Computed values

* C14H11NO (P21): r²SCAN+rVV10 shifted to the HSE06 gap refractive index at long wavelengths 1.83, electronic permittivity 3.34, refractive index at 589 nm 1.90, birefringence at long wavelengths 0.281, birefringence at 589 nm 0.359, Abbe number 14
* CsInPo2 (I4/mcm): r²SCAN+rVV10 shifted to the HSE06 gap refractive index at long wavelengths 2.80, electronic permittivity 7.84, refractive index at 589 nm 3.66, birefringence at long wavelengths 0.306, birefringence at 589 nm 0.434, onset of direct absorption at 1 per μm 1.86 eV
* Sr2GeSe2S2 (P21/m): r²SCAN+rVV10 shifted to the HSE06 gap refractive index at long wavelengths 2.31, electronic permittivity 5.33, refractive index at 589 nm 2.43, birefringence at long wavelengths 0.116, birefringence at 589 nm 0.137, onset of direct absorption at 1 per μm 3.01 eV
* PbGaTaO5 (C2/c): r²SCAN shifted to the HSE06 gap refractive index at long wavelengths 2.13, electronic permittivity 4.55, refractive index at 589 nm 2.20, birefringence at long wavelengths 0.061, birefringence at 589 nm 0.066, Abbe number 25
* Ag2VO3F (P21/c): r²SCAN shifted to the HSE06 gap refractive index at long wavelengths 2.27, electronic permittivity 5.16, refractive index at 589 nm 2.41, birefringence at long wavelengths 0.069, birefringence at 589 nm 0.092, Abbe number 10
* CsInIBr (Pm): r²SCAN+rVV10 shifted to the HSE06 gap refractive index at long wavelengths 2.05, electronic permittivity 4.19, refractive index at 589 nm 2.18, birefringence at long wavelengths 0.220, birefringence at 589 nm 0.289, onset of direct absorption at 1 per μm 2.71 eV
* Sr3LaRhO6 (R-3c): r²SCAN shifted to the HSE06 gap refractive index at long wavelengths 2.06, electronic permittivity 4.24, refractive index at 589 nm 2.11, birefringence at long wavelengths 0.095, birefringence at 589 nm 0.103, Abbe number 28
* CaMn(BO3)2 (R-3): r²SCAN+U shifted to the HSE06 gap refractive index at long wavelengths 2.02, electronic permittivity 4.08, refractive index at 589 nm 2.10, birefringence at long wavelengths 0.196, birefringence at 589 nm 0.235, Abbe number 15